MgZn (space group Pm-3m) by LDA → DOS within ~0.2 eV of EF 0.332 states/eV per atom, average band velocity magnitude at EF 13.17 10⁵ m/s
Ge2SiN4 (space group Cc, monoclinic) by HSE06@PBE → calculated E_gap 4.10 eV
Co2GeSi (space group Pmn21), on the lattice of Pt2GeSi by PW91 → DOS within ~0.2 eV of EF 1.003 states/eV per atom
AgNdO2 (silver neodymium oxide) (space group I41/amd, tetragonal) by HSE03 → magnetic moment 0.75 μ_B/atom